Simulation summary

- MgZn2O3 (P3m1), La substituting for Mg (site 1 of 2), 1 in 6: LDA (remark: doubtful: it includes the strain energy of another functional's geometry) ΔE_sub 0.5 eV